## LiTi2V2O6 (C2)
r²SCAN results
net spin moment: 0.00 μ_B/atom

## ZnNi2F6 (P-31m, #162)
r²SCAN+rVV10 results
net spin moment: 0.00 μ_B/atom

## MgTa2C3 (Immm, #71)
r²SCAN results
net spin moment: 0.00 μ_B/atom

## Ba3MoO6 (Fm-3m, #225)
PBE results
net spin moment: 0.00 μ_B/atom

## Ca2LuNi9 (R-3m)
r²SCAN results
net spin moment: 0.22 μ_B/atom

## FeCoP2 (Pmc21)
r²SCAN results
net spin moment: 0.00 μ_B/atom

## Li2CaNi6Rh3 (R-3m)
PBE results
net spin moment: 0.28 μ_B/atom

## potassium manganese chloride (KMnCl3) (Imma, #74)
r²SCAN+U results
net spin moment: 0.00 μ_B/atom